{"formula": "ThCoB", "sg": "P4/nmm", "xc": "r²SCAN, for the best-conducting or the mean polarisation", "remark": "above a zero of ε1 at 3.07 eV that is too damped to count", "lowest plasmon energy (best-conducting or mean polarization) [eV]": 14.16}
{"formula": "Li2Bi", "sg": "Cmcm", "xc": "r²SCAN+rVV10, for the best-conducting or the mean polarisation", "lowest plasmon energy (best-conducting or mean polarization) [eV]": 12.50}
{"formula": "NbNiTe2", "sg": "Pmna", "xc": "r²SCAN, for the best-conducting or the mean polarisation", "remark": "above a zero of ε1 at 0.75 eV that is too damped to count", "lowest plasmon energy (best-conducting or mean polarization) [eV]": 19.34}
{"formula": "K5Bi4", "sg": "C2/m", "xc": "r²SCAN+rVV10, for the best-conducting or the mean polarisation", "lowest plasmon energy (best-conducting or mean polarization) [eV]": 0.86}
{"formula": "CaSc2B6", "sg": "P6/mmm", "xc": "r²SCAN, for the best-conducting or the mean polarisation", "lowest plasmon energy (best-conducting or mean polarization) [eV]": 18.84}
{"formula": "PtCu4Al2", "sg": "C2/m", "xc": "r²SCAN, for the best-conducting or the mean polarisation", "lowest plasmon energy (best-conducting or mean polarization) [eV]": 18.06}
{"formula": "BaCaCd", "sg": "I4mm", "case": "wavelength: 532, thickness: 10", "xc": "PBEsol, for the best-conducting or the mean polarisation", "lowest plasmon energy (best-conducting or mean polarization) [eV]": 7.58}
{"formula": "MoNiSi", "sg": "Pnma", "xc": "r²SCAN, for the best-conducting or the mean polarisation", "lowest plasmon energy (best-conducting or mean polarization) [eV]": 23.64}
{"formula": "CaMgIn6", "sg": "P4/mmm", "xc": "r²SCAN, for the best-conducting or the mean polarisation", "lowest plasmon energy (best-conducting or mean polarization) [eV]": 11.51}
{"formula": "CaIrSb", "sg": "F-43m", "case": "wavelength: 633, thickness: 10", "xc": "PBEsol, for the best-conducting or the mean polarisation", "remark": "above a zero of ε1 at 1.73 eV that is too damped to count", "lowest plasmon energy (best-conducting or mean polarization) [eV]": 13.01}
{"formula": "Hf3CTe", "sg": "Cmcm", "xc": "r²SCAN, for the best-conducting or the mean polarisation", "lowest plasmon energy (best-conducting or mean polarization) [eV]": 19.10}
{"formula": "YCI", "sg": "C2/m", "case": "wavelength: 633, thickness: 10", "xc": "PBEsol, for the best-conducting or the mean polarisation", "lowest plasmon energy (best-conducting or mean polarization) [eV]": 2.13}
{"formula": "AcBiTe", "sg": "P4/nmm", "xc": "r²SCAN, for the best-conducting or the mean polarisation", "lowest plasmon energy (best-conducting or mean polarization) [eV]": 2.02}
{"formula": "BaPd2Al2", "sg": "I4/mmm", "xc": "r²SCAN, for the best-conducting or the mean polarisation", "remark": "above a zero of ε1 at 5.83 eV that is too damped to count", "lowest plasmon energy (best-conducting or mean polarization) [eV]": 10.32}
{"formula": "BaAu2", "sg": "P6/mmm", "xc": "r²SCAN, for the best-conducting or the mean polarisation", "lowest plasmon energy (best-conducting or mean polarization) [eV]": 7.18}
{"formula": "BaPtAs", "sg": "P63/mmc", "xc": "r²SCAN, for the best-conducting or the mean polarisation", "lowest plasmon energy (best-conducting or mean polarization) [eV]": 3.01}